Simulation summary

r²SCAN gives hexagonal zinc monoselenide a computed bandgap energy of 1.92 eV. When ZnSe (P63mc) is measured, the band gap is 2.8 eV (wurtzite, 0 K, direct).
GAM gives Cd$_{4}$CuMnSc$_{2}$ (Amm2) a D(E) averaged from about 0.2 eV below to about 0.2 eV above E$_{F}$ of 0.669 states/eV per atom, a spin polarization near the Fermi level of -16.17 % and a largest single-site spin moment (m$_{max}$) of 3.745 μ_B.